DFT results

crystal, space group, functional, result
CoGeSe, "P2₁, no. 4", DFT (r2SCAN), Ge 4s orbital occupancy per atom 1.6; Ge 4s-band center vs. VBM (occupied states) -8.02 eV; Ge 4p orbital occupancy per atom 2.6; Ge 4p-band center vs. VBM (occupied states) -3.15 eV; Co 3d orbital occupancy per atom 7.9; Co 3d-band center vs. VBM (occupied states) -1.72 eV
Lu2HfIr3, P4/mmm, DFT (r2SCAN), real part of the dielectric function at 633 nm -5.5; ε2 at 633 nm 13
HfMoIr6, P4/mmm, DFT (r2SCAN), imaginary part of the interband dielectric function at 0.5 eV 21; imaginary part of the interband dielectric function at 0.75 eV 36; imaginary part of the interband dielectric function at 1 eV 45; imaginary part of the interband dielectric function at 1.25 eV 49; imaginary part of the interband dielectric function at 1.5 eV 42; imaginary part of the interband dielectric function at 2 eV 44
C₁₆H₁₃NO₆W, "P-1, no. 2", r2SCAN+rVV10, mean Bader effective charge QB of N -1.26 e; mean Bader effective charge QB of H 0.06 e; mean Bader effective charge QB of W 1.65 e; mean Bader effective charge QB of C 0.37 e; mean Bader effective charge QB of O -1.18 e
C₁₂H₁₄Cl₄N₂Pt, "P-1, no. 2", r2SCAN+rVV10, electron effective mass in a direction tilted 11 degrees from the a axis 2.1 m₀; effective mass of electrons at an angle of 19° to the crystallographic b axis 4.5 m₀; me* at 18° from the ab-plane normal 10 m₀
TaMn₃Pt₁₂, "P4/mmm, no. 123", DFT (r2SCAN), Ta 5d orbital occupancy per atom 3.8; occupied Ta 5d band centre relative to EF -4.17 eV; Mn 3d orbital occupancy per atom 5.5; occupied Mn 3d band centre relative to EF -2.90 eV; Pt 5d orbital occupancy per atom 9.0; occupied Pt 5d band centre relative to EF -3.60 eV
AgAuAl₂Te₄, "I-42m, no. 121", r2SCAN+rVV10, average volume per atom 29.9 A^3/atom
La3GdO, Pm-3m, r2SCAN+rVV10, L* (CIELAB colour) 84; CIE 1976 a* coordinate 1; CIELAB b* 1; chroma in the CIE L*a*b* colour space 2
Sc3Au2Al4, C2/m, DFT (r2SCAN), C44 64.1 GPa; C55 44.4 GPa; C66 63.0 GPa; C15 -32.2 GPa; C25 -4.6 GPa; C35 -31.1 GPa
Hf3GeC2, P63/mmc, DFT (r2SCAN), imaginary part of the interband dielectric function at 0.5 eV 24; imaginary part of the interband dielectric function at 0.75 eV 18; imaginary part of the interband dielectric function at 1 eV 19; imaginary part of the interband dielectric function at 1.25 eV 19; imaginary part of the interband dielectric function at 1.5 eV 21; imaginary part of the interband dielectric function at 2 eV 21
Sr₂CuGaO₃S, "P4/nmm, no. 129", DFT (r2SCAN), shear elastic modulus 58.7 GPa; Young modulus 148 GPa; Poisson ratio 0.26; mass per unit volume 5.50 g/cm3; bulk modulus −V(∂P/∂V) 103 GPa; universal anisotropy index (5G_V/GR + KV/KR − 6) 0.29
Rb₃TiOF₅, "I4mm, no. 107", r2SCAN + SOC, valence-band spin splitting 0.00 meV; conduction-band spin splitting Δc 0.00 meV